Q: What does DFT (LDA) give for a (10-10)-oriented surface of Re3Co (P63/mmc) (thickness t = 9.2 Å)?
A: The mean NN distance is 2.572 Å, the height difference between the highest and lowest nuclei in the film is 7.441 Å and the closest atom–atom distance is 2.519 Å.

Task: estimate the PBE0 result for N substituting for O (site 4 of 4) in MgZn3O4 (Pm) (25% N).
Answer: theoretical energy gap between occupied and unoccupied states 0.000 eV

Q: What does DFT (LDA) give for Ba3SrTaNbO9 (P3m1) (remark: doubtful)?
A: The CBM effective mass is 0.86 m0.

Task: estimate the DFT (PBEsol) result for a (100)-oriented surface of ordered Ba0.5Sr0.5Ti0.5Hf0.5O3 (I-4) (thickness t = 5.7 Å).
Answer: mean NN distance 2.015 Å, height difference between the highest and lowest nuclei in the film 4.782 Å and closest atom–atom distance 1.765 Å

Q: What does DFT (PBE) give for ordered Sn0.5Si0.5 (Pmma)?
A: The formation energy from the elements is 0.2 eV per atom.

Task: estimate the DFT (PBEsol) result for V_Ti^{×} (site 3 of 3) in HfTi5N6 (P-3m1) (48-atom cell, μi = μi(pure element)).
Answer: formation enthalpy 3.7 eV

Q: What does DFT (LDA) give for Te_Sb in ordered AlAs0.6Sb0.4 (C2) (1/6 substitution)?
A: The theoretical largest energy gap near the Fermi level is 1.202 eV and the theoretical energy gap between occupied and unoccupied states is 0.000 eV.

Q: What does DFT (PBEsol) give for a freestanding sheet of AlIn7Ga4Te2Se10 (remark: doubtful)?
A: The ionization potential is 5.7 eV.